crystal & symmetry & case & functional & result \\
\hline
Sc3In5 (221) surface & Cmmm, orthorhombic & - & DFT (r2SCAN) & E_vac − E_F 4.02 eV \\
Sc3In2Te6 & C2/m, monoclinic & - & the Boltzmann equation for a metal (r²SCAN, scaled by Ziman's formula, with PBEsol's spin-orbit correction) & electrical resistivity due to phonon scattering at 77 K in the Ziman approximation, using r2SCAN with any correction for spin-orbit interaction 20.16 uOhm cm \\
Ag2CdGeS4 & Pmn21 & - & ensemble Monte Carlo (on r²SCAN's valleys corrected by HSE06) & mean electron velocity over the first 50 nm of travel (E = 100 kV/cm) 2.53 10⁷ cm/s; electron v_d (100 kV/cm) 1.24 10⁷ cm/s \\
Ho2MgSn2 & P4/mbm, tetragonal & - & r²SCAN+rVV10 & CIELAB a* − b* -3.3 \\
Hf5CuSb3 & P63/mcm, hexagonal & - & DFT (r2SCAN) & heat of formation -0.55 eV/atom \\
Sb3O3S & R-3 & - & DFT (r2SCAN) & total magnetic moment per atom 0.00 μ_B/atom \\
CaAuIn2 & Cmcm & (010) surface & r²SCAN+rVV10 & surface energy per unit area 0.89 J m⁻² \\
Cu2MgSnS4 & I-42m, tetragonal & temperature: 300, grain: 20 & Boltzmann equation in PET-MAD, on a structure that the potential relaxed and DFT didn't & κ_l,avg (grain size 20 nm, 300 K, MLIP-BTE) 1.22 W m⁻¹ K⁻¹ \\